Calculated properties

Ge3Pb2Si (Cm, #8) | AM05 | mean atomic volume: 28.1 Å³/atom